{"formula": "rhombohedral YOF", "sg": "#166", "case": "phosphorus interstitial defect", "xc": "hybrid DFT (HSE06)", "remark": "a lower state may be missing; the host's gap may be too narrow; this method missed its lab check", "charge-state transition level (3+/+) referenced to the VBM [eV]": 3.60, "charge-state transition level (3+/+) under the CBM [eV]": 3.03, "charge-state transition level (+/−) referenced to the VBM [eV]": 4.01, "charge-state transition level (+/−) under the CBM [eV]": 2.62, "charge-state transition level (−/3−) referenced to the VBM [eV]": 4.80, "charge-state transition level (−/3−) under the CBM [eV]": 1.83}
{"formula": "MeSH adsorbed on Si0.5Ge0.5(100)-(2×1), with one H on each dimer atom", "case": "undissociated, 0.82 molecules/nm²", "xc": "rev-vdW-DF2//r2SCAN+rVV10", "remark": "not checked against measurements; one random arrangement of the alloy", "adsorption energy, negative when adsorption is favourable [eV]": -0.21}